Task: estimate the DD-PBE0 on HSE06 geometries result for substitutional technetium in diamond cubic Si (0 charge state, electron spin 1/2, approximately tetragonal (D_2d) center).
Answer: net spin on all the Si atoms 0.14 electrons and net spin on all the Tc atoms 0.86 electrons